DFT results

r2SCAN meta-GGA gives LaCmAu₂ (space group Amm2) (transition: Néel) a ΔE (magnetically ordered → spin-disordered) of 18 meV per spin, a local magnetic moment ratio m_disordered/m_ordered of 100 % and a pressure change on spin disordering of 0.0 GPa.